DFT results

According to r2SCAN, Sr2Mg(BO3)2 in C2/m has a magnetic moment per atom of 0.00 μB per atom. According to r²SCAN+U, triclinic manganese chromium hafnium fluoride MnCr8Hf7F48 in P-1, No. 2 (remark: the magnetic order is undecided) has a magnetic moment per atom of 0.55 μB per atom.